compound & system & functional & remark & average polar displacement of Mg along a [Å] & average polar shift of Mg in the b direction [Å] & avg. Mg polar shift ∥ c [Å] & ionic contribution to the polarization based on formal charges [μC cm⁻²] \\
\hline
rock-salt MgO with 2 Be for Mg in 16 formula units & one quasi-random cell, (001) film at -1% biaxial strain, space group P1, pseudocubic axes a ≤ b & GGA-PBEsol & not checked against measurements; includes local shifts around the defects & 0.024 & 0.009 & 0.030 & 18.9 \\
superlattice of alternating (001) layers of rock-salt MgO and BeO & 7 and 1 cation planes in turn, stress-free, space group Pmc21, pseudocubic axes a ≤ b & LDA & not checked against measurements; functionals give different space groups & 0.000 & 0.038 & 0.000 & 13.1 \\
MgO:Sr (rock salt, 8 Sr_Mg in 16 f.u.) & one special quasirandom structure, stress-free, space group P1, pseudo-cubic axes ordered a ≤ b ≤ c & LDA & not checked against measurements; includes local shifts around the defects & 0.062 & 0.034 & 0.083 & 5.8 \\
a (110) superlattice of rock-salt MgO and BeO & 5 and 1 cation planes in turn, stress-free, space group Pm, pseudocubic axes a ≤ b & GGA-PBEsol & not checked against measurements & 0.018 & 0.018 & 0.076 & 34.7 \\
a (111) superlattice of rock-salt MgO and BeO & 2 and 1 cation planes in turn, stress-free, space group Pc, pseudocubic axes a ≤ b ≤ c & LDA & not checked against measurements; the rock-salt cell is probably only metastable; the rock-salt cell is far from its ideal form; functionals give different space groups & 0.106 & 0.106 & 0.089 & 45.1 \\
MgO:Be (rock salt, 4 Be_Mg in 16 f.u.) & one quasi-random atomic arrangement, (111) film strained -2% along both in-plane directions, symmetry P1, pseudo-cubic axes a, b, c from shortest to longest & GGA-PBEsol & not checked against measurements; for one orientation of the dopants; includes local shifts around the defects & 0.030 & 0.041 & 0.016 & 35.9 \\